Computed values

| crystal | system | method | remark | result |
|---|---|---|---|---|
| elementary step MoO(NH$_3$)Cl$_3$* → MoO(NH$_2$)Cl$_3$* + H* on β-Mo$_2$N(001) (Mo/N termination) | - | harmonic transition-state theory on optB88-vdW//rev-vdW-DF2 | the same calculation in rev-vdW-DF2 missed its lab check on barriers | base-10 logarithm of the forward reaction rate constant in s⁻¹ at 200 °C -1.1; base-10 logarithm of the forward reaction rate constant in s⁻¹ at 300 °C 1.3; base-10 logarithm of the forward reaction rate constant in s⁻¹ at 400 °C 2.9; log10 of the backward rate constant in site⁻¹ s⁻¹ at 300 °C and unit coverages -0.6 |
| dissociation of adsorbed C$_2$H$_2$ into adsorbed CHC and H on Rh(211) | - | harmonic transition-state theory on optB88-vdW//rev-vdW-DF2 | the same calculation in rev-vdW-DF2 missed its lab check on barriers | base-10 logarithm of the forward reaction rate constant in s⁻¹ at 200 °C 11.5; base-10 logarithm of the forward reaction rate constant in s⁻¹ at 300 °C 11.9; base-10 logarithm of the forward reaction rate constant in s⁻¹ at 400 °C 12.1; log10 of the backward rate constant in site⁻¹ s⁻¹ at 300 °C and unit coverages 7.3; log10 γ at 300 °C, γ = reaction probability per gas-surface collision 0.0 |
| the reaction CH3C(N)N* → CH3CN* + N* on Al/Co-terminated CoAl(110) | - | harmonic transition-state theory on rev-vdW-DF2 | this method missed its lab check on barriers | base-10 logarithm of the forward reaction rate constant in s⁻¹ at 200 °C 1.0; base-10 logarithm of the forward reaction rate constant in s⁻¹ at 300 °C 3.2; base-10 logarithm of the forward reaction rate constant in s⁻¹ at 400 °C 4.8; log10 of the backward rate constant in site⁻¹ s⁻¹ at 300 °C and unit coverages -1.6 |
| Al(Me-amd)(CH$_3$)$_2$* → Al(Me-amd)(CH$_3$)* + CH$_3$* on the Al/Ir-terminated IrAl(110) surface | Me-amd: N,N'-dimethylacetamidinate | harmonic transition-state theory on RPBE//rev-vdW-DF2 | the barrier may be too low, as DFT didn't follow the whole path | base-10 logarithm of the forward reaction rate constant in s⁻¹ at 200 °C 4.2; base-10 logarithm of the forward reaction rate constant in s⁻¹ at 300 °C 5.7; base-10 logarithm of the forward reaction rate constant in s⁻¹ at 400 °C 6.7; log10 of the backward rate constant in site⁻¹ s⁻¹ at 300 °C and unit coverages -2.2; log10 γ at 300 °C, γ = reaction probability per gas-surface collision -15.2 |